[PET-OMAD-S (machine-learned potential)] LaKSe2 (space group P-3m1): energy of formation = -1.66 eV/atom
[r2SCAN meta-GGA] Pd2ScZn2 (space group C2/m): energy of formation = -0.66 eV/atom
[GGA-PBEsol] NbZrF6 (space group Fm-3m): energy of formation = -2.95 eV/atom
[DFT-LDA] Ca2Au3 (space group P-3m1) (remark: doubtful: it includes the strain energy of another functional's geometry): energy of formation = -0.60 eV/atom